DFT results

formula	space group	theory	bulk modulus B_0 [GPa]
Be4MoTa	P-3m1	r²SCAN	188